Simulation summary

amorphous Ga2O3, Ga atom (bonded to 4 O; 2.57 Å from the defect) at interstitial H (charge -1; as H on metal; nearest metals Ga at 1.6 Å, Ga at 2.4 Å, Ga at 2.6 Å, Ga at 2.9 Å and Ga at 2.9 Å) by r²SCAN (remark: not checked against measurements; a learned potential made the glass; the structure isn't a minimum in HSE06; usually not the lowest form at this charge; without the cell's charged background, about 0.2 eV higher per unit of positive charge; with the core hole its sign may differ) → initial-state Ga 1s core-level shift (CLS) from the mean Ga binding energy in the defect-free film 0.20 eV, Ga 1s binding energy shift without final-state effects, relative to the same atom in the absence of the defect 0.08 eV
the second transition state in the aqueous oxidation of the Si-Si bond of SiH-Si under the dimer of a nine-atom cage cut from Si(100) and capped with H (a cluster model of silicon) by H2O2, 3 further explicit waters, etchant at 1 mol/L, multistep oxidation; at this point: Si-O forms, Si-Si breaks, O-O breaks and 2 H transfers by B3LYP-D4/C-PCM → length of the Si–Si bond to the leaving group 2.472 Å, imaginary frequency (absolute value) 493 1/cm, Si···O distance for the bond being formed 2.523 Å, angle between the forming bond and the leaving-group bond 42 deg
vacuum-separated HfO2 (011) slab containing 7 cation layers and constructed from the monoclinic structure (space group P21/c), bare by r²SCAN+rVV10 (remark: not checked against measurements) → avg. O bond length (O CN = 2, lower-E_vac side) 1.97 Å, average Bader charge of 2-fold cation-coordinated oxygen at the lower-vacuum-level surface -1.22 e, avg. O bond length (O CN = 3, lower-E_vac side) 2.11 Å, average Bader charge of 3-fold cation-coordinated oxygen at the lower-vacuum-level surface -1.32 e
an isolated pair of neutral H and Rh atoms, lowest electronic state found, relative to the separate atoms by scalar-relativistic CCSD(T) (remark: not checked against measurements) → interatomic potential energy U(r) at r = 0.6 Å 56.69 eV, interatomic potential energy U(r) at r = 0.7 Å 30.75 eV, interatomic potential energy U(r) at r = 0.8 Å 16.44 eV, interatomic potential energy U(r) at r = 0.9 Å 8.199 eV, interatomic potential energy U(r) at r = 1 Å 3.304 eV, interatomic potential energy U(r) at r = 1.1 Å 0.373 eV
amorphous hydrogenated carbon (a-C:H) containing 36 at.% hydrogen (C96H54 model), one CO molecule, at one cell's lowest site, centred 2.67 Å from the nearest atom of the undisturbed glass, closest contact O to H 2.52 Å, at rest by r²SCAN+rVV10 (remark: the glass is a bond-switching model; for the intact gas, which may also react with the glass) → total Bader charge of the molecule -0.05 e, bond distance within the molecule 1.140 Å, displacement of the most displaced atom of the amorphous host 0.03 Å, E_strain (glass) 0.00 eV
gas-phase reaction Nb(NEtMe)5 → Nb(NHMe)(NEtMe)4 + C2H4 by ωB97M-V//PBE0-D3(BJ) (remark: not checked against measurements) → enthalpy of activation, ΔH‡, at T = 298 K for one step 293.7 kJ mol⁻¹, one-step Gibbs energy of the transition state relative to the reactants at 298 K and 1 bar 292 kJ mol⁻¹, one-step Gibbs energy of the transition state relative to the reactants at 500 K and 1 bar 290 kJ mol⁻¹, one-step Gibbs energy of the transition state relative to the reactants at 700 K and 1 bar 289 kJ mol⁻¹
gaseous Al(OMe)3, name: trimethoxoaluminium by binary-encounter-Bethe (BEB) theory on Hartree-Fock orbitals with an ωB97M-V threshold (remark: not checked against measurements) → total electron impact ionisation cross-section at 12 eV 0.303 Å², total electron impact ionisation cross-section at 15 eV 1.49 Å², total electron impact ionisation cross-section at 20 eV 4.34 Å², total electron impact ionisation cross-section at 30 eV 9.28 Å², total electron impact ionisation cross-section at 50 eV 13.8 Å², total electron impact ionisation cross-section at 70 eV 15.2 Å²
zinc blende gallium(III) arsenide in F-43m, no. 216, tungsten at an interstitial site by r²SCAN → nearest-neighbour W–Ga distance, charge state +2 2.55 Å, nearest-neighbour W–Ga distance, charge state +1 2.51 Å, nearest-neighbour W–Ga distance, charge state 0 2.52 Å